Simulation summary

According to DFT (PBE), PdNiGeSi (space group Pmm2) (under 4.5 GPa) has a volume per atom of 13.6 A^3/atom.
According to HSE06@PBE, Ba2PSbO6 (space group Fm-3m) has a computed bandgap of 2.91 eV.
According to GFN1-xTB (tight binding), Bi4Te2Se (space group R-3m) has a VRH shear modulus G of 29.44 GPa, a VRH Young's modulus of 78.19 GPa, a c11 of 119.7 GPa, a c12 of 40.78 GPa, a c13 of 68.57 GPa and a c33 of 87.43 GPa.
At the DFT (PBE) level, CeRu2Si2 (space group I4/mmm) (remark: doubtful) shows a density of states within about 0.2 eV of the Fermi energy of 1.055 states/eV per atom.
According to WC, Cs2PbHgBr6 (space group P4/mmm) has a density of states within about 0.2 eV of the Fermi energy of 0.025 states/eV per atom.
According to r²SCAN+rVV10, BiVAs2Br2 (space group Pmm2) has a net magnetic moment μ of 0.00 μ_B/atom.
According to DFT (PBEsol), ordered Cd0.5Mg0.5Te (space group P4/mmm) has a calculated density of 6.124 g/cm^3, an average nearest-neighbor distance of 2.982 Å, a lattice parameter along the a axis of 4.217 Å, a lattice parameter c of 5.976 Å and an avg. NN distance at the Mg site (6 neighbors) of 2.984 Å.
According to AM05, TiMoN2 (space group P63/mmc) (-3% biaxial strain in the (0001) plane) has a lowest zone-center optical phonon frequency (negative if imaginary) of 142.0 cm^-1.
According to DFT (PBEsol), Sr2MoReO6 (space group Fm-3m) has a density of states within about 0.2 eV of the Fermi energy of 0.340 states/eV per atom.
At the DFT (r2SCAN) level, Hf8C3N3 (space group C2/m) (C2/m ordering, 67% unlike pairs) shows a density of states within about 0.4 eV of the Fermi energy of 0.431 states/eV per atom and an energy relative to the C2/m ordering with 33% unlike pairs of -13.07 meV atom⁻¹.
According to DFT (PBEsol), Rb2TlBiCl6 (space group Fm-3m) has a lattice parameter along the a axis of 11.27 Å, a calculated density of 3.701 g/cm^3 and an average nearest-neighbor distance of 2.971 Å.
According to DFT (PBE), PtAu3Bi2Sn2 (space group P3m1) (under 2 GPa) has a lattice parameter along the a axis of 4.425 Å, a lattice parameter c of 11.32 Å, a calculated density of 12.47 g/cm^3, an average nearest-neighbor distance of 2.824 Å, a shortest bond length from Bi to its first coordination sphere of 2.870 Å and a largest Bi–ligand distance in the first coordination shell of 2.991 Å.